When MgCd3SeTe3 in Cm is calculated with DFT-PBEsol, the mean electron mass is 0.09 m_e.

When Hf2TiSiO8 in P2/m, monoclinic (P = 6 GPa) is calculated with DFT-PBEsol (remark: doubtful), the mean electron mass is 1.20 m_e.